[DFT-PBEsol] tetragonal Ni3Pt (space group I4/mmm, No. 139): density of electronic states g(E) within roughly 0.4 eV on either side of the Fermi level = 1.499 states/eV per atom, spin polarization around the Fermi energy = -48.78 %, maximum atom-resolved spin moment = 0.664 μB, local orbital moment on the most magnetic species = 0.025 μB
[DFT-PBEsol] tetragonal Fe3Co4Cu (space group P4/mmm, No. 123): density of electronic states g(E) within roughly 0.4 eV on either side of the Fermi level = 0.747 states/eV per atom, spin polarization around the Fermi energy = -38.36 %, maximum atom-resolved spin moment = 2.654 μB
[OFR2] monoclinic Hg2BiSbAs2 (space group Pm, No. 6), 1 + 1 superlattice: density of electronic states g(E) within roughly 0.4 eV on either side of the Fermi level = 0.296 states/eV per atom
[DFT-PBEsol] pyrite-type IrO2: density of electronic states g(E) within roughly 0.4 eV on either side of the Fermi level = 0.615 states/eV per atom
[rev-vdW-DF2] trigonal Ru3P2 (space group P-3m1, No. 164): density of electronic states g(E) within roughly 0.4 eV on either side of the Fermi level = 0.587 states/eV per atom
[MS-PBEl] hexagonal Ru2BC (space group P-6m2, No. 187), 1 + 1 superlattice: density of electronic states g(E) within roughly 0.4 eV on either side of the Fermi level = 0.334 states/eV per atom
[DFT-r2SCAN] PuSn2 (space group P6/mmm): density of electronic states g(E) within roughly 0.4 eV on either side of the Fermi level = 1.449 states/eV per atom, spin polarization around the Fermi energy = 59.58 %, maximum atom-resolved spin moment = 5.610 μB
[DFT-HSE06] orthorhombic Sc2NiRuGa2 (space group Pmma, No. 51), 2 + 2 superlattice: density of electronic states g(E) within roughly 0.4 eV on either side of the Fermi level = 0.505 states/eV per atom
[SCAN+rVV10] rhombohedral Ba4Pt2CuAu (space group R3m, No. 160), 1 + 1 superlattice: density of electronic states g(E) within roughly 0.4 eV on either side of the Fermi level = 0.672 states/eV per atom
[vdW-DF-C09] WIr4 (space group I4/m): density of electronic states g(E) within roughly 0.4 eV on either side of the Fermi level = 0.864 states/eV per atom
[DFT-HSE06] Pt2Pd2Fe3Co3 (space group Pmm2), 1 + 1 superlattice: density of electronic states g(E) within roughly 0.4 eV on either side of the Fermi level = 0.379 states/eV per atom, spin polarization around the Fermi energy = -41.92 %, maximum atom-resolved spin moment = 3.441 μB
[DFT-r2SCAN] Y3ZnN (space group P4/mmm): density of electronic states g(E) within roughly 0.4 eV on either side of the Fermi level = 0.796 states/eV per atom